First-principles data

TM gives Au6In5Bi in R32 a D(E) averaged from about 0.4 eV below to about 0.4 eV above E$_F$ of 0.370 states/eV per atom.

DFT-LDA predicts that a neutral Ga-on-As antisite (site 1 of 3) in Ga7AlN5As3 in Cm (32-atom cell, from the pure elements) (remark: doubtful: it includes the strain energy of another functional's geometry) has a ΔE$_f$ of 1.01 eV.